We ran ωB97X-D3(BJ) on the bimolecular gas-phase exchange InH2F + BH3 → InH3 + BH2F and found that its In-F distance (reacting bond in the first reactant) is 1.96 Å, its In-F Mayer bond order (reacting bond in the first reactant) is 0.80, its Hirshfeld charge on the In in the first reactant is 0.63 e, its B-H distance (reacting bond in the second reactant) is 1.20 Å, its B-H Mayer bond order (reacting bond in the second reactant) is 0.98 and its Hirshfeld charge on the B in the second reactant is 0.18 e.